r²SCAN+D4 run on BaSrCuSi2O7 (P21, monoclinic) finished: magnetic moment per atom = 0.08 μB/atom
HISS run on V2CoNi2Si4 (P3m1, trigonal) finished: density of states within about 0.4 eV of the Fermi energy = 0.191 states/eV per atom, spin polarization P close to the Fermi level = -10.34 %, largest local spin magnetic moment μ_spin = 2.045 μ_B
r²SCAN+SOC run on Ta2NbSi3C6 (P3m1, trigonal) finished: density of states within about 0.4 eV of the Fermi energy = 0.202 states/eV per atom
AM05 run on KCaSbI6 (P312, trigonal), (11-20) slab, thickness t = 7.8 Å (remark: doubtful: it includes the strain energy of another functional's geometry) finished: surface energy per unit area = 0.13 J m⁻²
SevenNet-l3i5+D3(BJ) (machine-learned potential) run on NbVO5 (P4/nmm, tetragonal) finished: Hill shear modulus = 40.44 GPa, Hill Young's modulus E_H = 105.4 GPa, C11 = 195.0 GPa, C12 = 61.21 GPa, C13 = 53.39 GPa, C33 = 109.2 GPa
HISS run on Sr4RuGaO8 (Cmmm, orthorhombic), Na_Sr (site 2 of 2), 25% Na substitution (remark: not the ground state) finished: calculated electronic gap between occupied and empty levels = 2.453 eV, total spin magnetic moment of the cell = 2 μ_B, largest local spin magnetic moment μ_spin = 1.890 μ_B
HSE06 run on RhSnTe (P21/c, monoclinic), (010) slab, thickness t = 9.9 Å (remark: doubtful: it includes the strain energy of another functional's geometry) finished: surface energy per unit area = 1.13 J m⁻²
HSE06 run on Pt2Ge (P31m, trigonal), Cd_Pt (10-fold site), site fraction 1/18 finished: energy of substitution = 1.47 eV
SevenNet-l3i5 (machine-learned potential) run on Sr2IrPt (R3m) finished: mean atomic volume = 35.4 A^3/atom
r2SCAN run on Ga3Al2P3Sb2 (Cm, monoclinic), Cu_i^{×}, relative to the pure elements, supercell of 30 atoms finished: defect formation enthalpy ΔH_f = 2.00 eV
PBEsol run on HfNbCSn, (10-10) film, about 8 Å thick, with Ge for the outermost Sn finished: E_vac − E_F = 3.88 eV
PBEsol run on ScRu2Bi (Fm-3m), (110) surface, 4.5 Å film finished: E_vac − E_F = 3.54 eV